## Zn5Te4Se in I-4
r2SCAN+rVV10 results
D_calc: 5.65 g cm⁻³
energy above the lowest-energy combination of other phases: 8 meV per atom
cohesive energy (E_coh): 2.68 eV atom⁻¹